Simulation summary

Q: What does SevenNet-0 (machine-learned potential) give for BaCaSn₂O₆ in P4/mmm, No. 123?
A: The bulk modulus is 138 GPa.